[DFT (PBEsol)] WInAs₃ (space group R-3c, rhombohedral): E_form = 0.21 eV/atom
[DFT (PBEsol)] CuNa₂LiS₂ (space group P-6m2, hexagonal): E_form = -0.91 eV/atom
[PET-OMAD-S (machine-learned potential)] InLa₂ (space group P6₃/mmc, hexagonal): E_form = -0.44 eV/atom
[DFT-LDA] InN (space group P-6m2, hexagonal): E_form = 0.34 eV/atom [lab value: InN (wurtzite, P63mc): formation enthalpy = -21 kJ/mol (298 K)]
[PBE+SOC] SiGe (space group P6₃/mmc, hexagonal) (remark: doubtful: it includes the strain energy of another functional's geometry): E_form = 0.36 eV/atom
[PET-OMAD-S (machine-learned potential)] HfTiS₃Se (space group P3m1, trigonal) (remark: doubtful: it includes the strain energy of another functional's geometry): E_form = -1.41 eV/atom
[MACE-MPA-0 (machine-learned potential)] Pb₂SeS (space group P-4m2, tetragonal): E_form = -0.39 eV/atom
[DFT (PBEsol)] WAgO₃ (space group Pm-3m, cubic): E_form = -1.46 eV/atom
[DFT (PBEsol)] Zr3CrN4 (space group Pm-3m): E_form = -1.57 eV/atom
[rev-vdW-DF2] ZnCdSe₂ (space group P-4m2, tetragonal): E_form = -0.62 eV/atom
[DFT-LDA] GaInO₂ (space group R3m, rhombohedral): E_form = -1.60 eV/atom
[PET-MAD-S 1.6 (machine-learned potential)] Cd5ZnP2BiAs (space group Amm2): E_form = -0.03 eV/atom
[PET-OMat-S (machine-learned potential)] In₃AgNi₂ (space group Cmmm, orthorhombic): E_form = -0.10 eV/atom
[DFT (PBE)] Ni₄Rh₁₀Sr₅B₁₀ (space group Fmmm, orthorhombic): E_form = -0.44 eV/atom
[DFT (PBE)] Al₄NPAs₂ (space group I-4, tetragonal) (remark: doubtful: it includes the strain energy of another functional's geometry): E_form = -0.62 eV/atom
[DFT (PBEsol)] Pt₄Co₂Fe (space group R-3m, rhombohedral): E_form = -0.05 eV/atom
[SevenNet-l3i5 (machine-learned potential)] Pb₂Cs₂I₃Br₃ (space group Pmm2, orthorhombic): E_form = -1.25 eV/atom
[DFT (PBE)] V₂As₂P (space group C2/m, monoclinic): E_form = -0.42 eV/atom
[rSCAN] MgInCH (space group P4/mmm) (remark: doubtful: it includes the strain energy of another functional's geometry): E_form = 0.47 eV/atom
[PW91] NbTaAg₂O₆ (space group R3, rhombohedral) (remark: doubtful: it includes the strain energy of another functional's geometry): E_form = -2.11 eV/atom
[DFT (PBE)] Pb2HfSnO6 (space group P4/mmm) (remark: doubtful: it includes the strain energy of another functional's geometry): E_form = -1.92 eV/atom
[MS2] WMoS₄ (space group P-6m2, hexagonal) (remark: doubtful: it includes the strain energy of another functional's geometry): E_form = -0.85 eV/atom
[MACE-MPA-0 (machine-learned potential)] Zr₂BiNaO₆ (space group Fm-3m, cubic): E_form = -2.50 eV/atom
[WC] PbSn₂Si₅ (space group Cmm2, orthorhombic) (remark: doubtful: it includes the strain energy of another functional's geometry): E_form = 0.23 eV/atom